With LDA, we obtain for the titanium zinc germanide Ti3Zn2Ge (P4/mmm) a formation energy of -0.33 eV/atom.
With HSE06, we obtain for Pd2Si (Immm) a formation energy of -0.68 eV/atom. Measurements on Pd2Si (P-62m) find a formation enthalpy of -240 kJ/mol (298 K).
With PBEsol, we obtain for MgSe2Te2Zn3 (P3m1) a formation energy of -0.58 eV/atom.
Calculations on HNa2SbSr (P4/mmm) with RPA@r²SCAN yield a formation energy of -0.72 eV/atom.